Simulation summary

r2SCAN meta-GGA run on Na3Al2(PO4)2F3 [Cmc21] finished: nearest neighbours (P–O) = 1.53 Å, nearest neighbours (Al–F) = 1.83 Å, nearest neighbours (Na–O) = 2.34 Å, nearest neighbours (Na–F) = 2.35 Å
r2SCAN meta-GGA run on Hf6SnBi intermetallic [Pm-3] finished: nearest neighbours (Hf–Hf) = 2.77 Å, nearest neighbours (Hf–Sn) = 3.12 Å, nearest neighbours (Hf–Bi) = 3.14 Å
r2SCAN+rVV10 run on cesium cerium silver selenide Cs3Ce2AgSe6 [C2/m] finished: nearest neighbours (Ce–Se) = 2.86 Å, nearest neighbours (Ag–Se) = 2.92 Å, nearest neighbours (Cs–Se) = 3.54 Å
r2SCAN meta-GGA run on cerium beryllium chromium sulfide Ce3BeCrS7 [P63] finished: nearest neighbours (Be–S) = 2.10 Å, nearest neighbours (Cr–S) = 2.42 Å, nearest neighbours (Ce–S) = 2.77 Å
r2SCAN+rVV10 run on sodium zirconium bromide Na2ZrBr6 [R-3] finished: nearest neighbours (Zr–Br) = 2.64 Å, nearest neighbours (Na–Br) = 2.92 Å
r2SCAN meta-GGA run on La2In5Sn [Pbam] finished: nearest neighbours (La–Sn) = 3.31 Å, nearest neighbours (In–In) = 3.33 Å
r2SCAN meta-GGA run on Sc5RuIn4 intermetallic [P4/mmm] finished: nearest neighbours (Sc–Ru) = 2.76 Å, nearest neighbours (Sc–In) = 3.10 Å
r2SCAN meta-GGA run on ZrAu3Al2 intermetallic [P63/mmc] finished: nearest neighbours (Au–Al) = 2.61 Å, nearest neighbours (Zr–Au) = 2.93 Å